Calculated properties

Calculations on near-interface W_Zn plus H in an a-Al2O3/a-InGaZn4O7 stack (2.7 Å into the a-InGaZn4O7 from interface 1) with HSE06 (remark: one site in one model; this method missed its lab check) yield a Fermi contact coupling of 183W at the atom carrying the most spin, charge state +4 of -83.2 MHz.